| Crystal | System | Method | Remark | Result |
|---|---|---|---|---|
| gaseous NiF(dmamp)⁻ | doublet, anion of: (1-dimethylamino-2-methyl-2-propoxo)fluoronickel | ωB97X-D3(BJ) | - | net Hirshfeld charge on the Ni atom -0.02 e; net Hirshfeld charge on the F atom -0.48 e; Hirshfeld charge on the 1-dimethylamino-2-methyl-2-propoxo ligand -0.50 e; unpaired spin population on nickel from Hirshfeld analysis 0.95; unpaired spin population on fluorine from Hirshfeld analysis 0.01; Hirshfeld spin population on the 1-dimethylamino-2-methyl-2-propoxo ligand 0.04 |
| S at the coincidence interface of Rh(111) with β-Si3N4(0001) | one solute atom per 1.56 nm², matched at 25:3 surface cells, rotated by 30°, Si3N4 strained by 2% and 2% | PBEsol | the same calculation in r2SCAN missed its lab check; an idealized interface, with no sites tried inside the Si3N4 | change in ideal work of separation per segregant atom, Rice-Wang thermodynamic model, segregant on the Rh fracture surface (negative if embrittling) -1.34 eV |
| HfO2 (amorphous) contacted on both sides by TiN(001) | model's 39 N atoms bonded to six Ti in the electrode in a stack | PBEsol on r²SCAN geometries | atoms' shifts narrowly missed their lab check; one small model of the interface; the stack has a lower, rebuilt form | mean initial-state N 1s BE shift vs. the mean BE inside the electrode 0.08 eV; minimum initial-state ΔE_B(N 1s) relative to the mean E_B inside the electrode -0.09 eV; upper end of the range of initial-state N 1s XPS shifts relative to the mean line within the electrode 0.19 eV |
| amorphous InGaZnO4 (cooled at 3 K/ps) | Ga atom (with a share of the trapped electrons; neighbours O at 1.84, 1.93 and 2.00 Å; nearest metal Zn at 2.55 Å; 1.54 Å from the defect) at an O vacancy (charge 0; the missing O was bonded to 2 Ga and 2 Zn; nearest metals Ga at 1.5 Å, Zn at 1.8 Å, Zn at 1.9 Å, Ga at 2.4 Å and Zn at 3.5 Å) | r2SCAN | not checked against measurements; a learned potential made the glass; with the core hole its sign may differ | initial-state chemical shift of the Ga 1s binding energy from its mean in the defect-free film 0.22 eV; Ga 1s binding energy shift in the initial-state approximation, relative to the same atom without the defect 0.19 eV |